Simulation summary

| compound | system | theory | remark | germanium–hydrogen bond length [Å] | smallest bond length d(Ge–Ge) [Å] | largest bond length d(Ge–Ge) [Å] | Ge(surface)-C(adsorbate) bond distance [Å] |
|---|---|---|---|---|---|---|---|
| Si0.5Ge0.5(100) with OH and H coadsorbed at the Si and Ge sites, respectively, of every dimer, on alternate sides of the row | surface Ge atom (bonded to H and 2 Ge, and to C of the adsorbate; 1.4 Å below the adsorbate-free surface's top heavy atom) beside reacted acetylacetone (enol) (inserted into a surface Ge-Si bond), coverage 0.82 per nm² | r²SCAN+rVV10 | one random arrangement of the alloy; other products may be lower | 1.54 | 2.43 | 2.45 | 2.04 |